When La2IrCuC (P4/mmm) is calculated with GGA-PBEsol, the compression modulus is 105 GPa.
When ordered Hf0.5Zr0.5S2 (P-3m1) is calculated with rev-vdW-DF2, the volume is 22.4 Å3/atom.
When Zn2Cu (P4/nmm) is calculated with HSE06, the electronic density of states near the Fermi level (within about 0.2 eV) is 0.186 states/eV per atom.
When CaLiYIn (F-43m) is calculated with r²SCAN, the electronic density of states near the Fermi level (within about 0.2 eV) is 0.571 states/eV per atom and the mean carrier speed at the Fermi energy is 4.005 10⁵ m/s.
When Ta2Nb (P4/nmm) is calculated with HSE06 (remark: without LO-TO splitting), the maximum zone-center phonon frequency (no LO-TO splitting) is 202 cm⁻¹.
When Ba2CaCdC4O12 (Pm) is calculated with GGA-PBEsol (remark: without LO-TO splitting), the maximum zone-center phonon frequency (no LO-TO splitting) is 1516 cm⁻¹.
We ran GGA-PBEsol on NbMo4Pt2Rh (P-4m2) and found that its lowest zone-centre optic mode frequency (negative when imaginary) is 62.56 cm⁻¹.
We ran r²SCAN on anatase TiO2 (I41/amd) (+2% biaxial strain in the (100) plane) and found that its strain-induced change in total energy is 7.999 meV per atom and its direction-averaged in-plane stress σ_ip (positive for tension) is 5.601 GPa.
We ran LDA on ordered Zn0.2Hg0.8Se0.4Te0.6 (I-4m2) (remark: doubtful: it includes the strain energy of another functional's geometry) and found that its E_f is -0.19 eV/atom.
We ran HSE03 on Ir2ZnAl (P4/mmm) and found that its single-crystal elastic constant C13 is 164.0 GPa, its single-crystal elastic constant C33 is 364.0 GPa, its single-crystal elastic constant C44 is 138.0 GPa, its isotropic Poisson ratio (VRH) is 0.275, its speed of sound (longitudinal, polycrystalline) is 5.238 km/s and its S-wave velocity of the polycrystalline material is 2.919 km/s.
We ran HSE06+BSE on SrTa2O6 (C2/m) (lattice fixed to that of CaTa2O6) and found that its binding energy E_b of the lowest-energy direct exciton is 0.921 eV, its energy of the lowest optically active exciton is 5.008 eV and its refractive index at λ = 589 nm from the Bethe–Salpeter equation is 2.051.
We ran r²SCAN on NaFeO6Cl (P312) and found that its lowest zone-centre optic mode frequency (negative when imaginary) is 160.4 cm⁻¹.